{"formula": "hexagonal La2O3", "case": "oxygen divacancy (VO–VO), charge -3, spin 3/2, on the O site with 4 La at a mean 2.39 Å and the O site with 4 La at a mean 2.39 Å, about C2h symmetry, nucleus: O with 4 La at 2.34 to 2.44 Å, 4.65 Å from the atom with the most spin, mean of 4 alike", "xc": "r2SCAN on HSE06 geometries", "remark": "the ground state is unsure", "spin-up minus spin-down electron count in the atom's Voronoi cell [electrons]": 0.029}